Simulation summary

diffusion of the Al self-interstitial along the Σ3 (112)[1-10] symmetric tilt grain boundary in CsCl-type RhAl by RPBE (remark: not checked against measurements; a path might leave an antisite behind) => migration barrier in the easiest direction minus the bulk's, plus the segregation energy -2.19 eV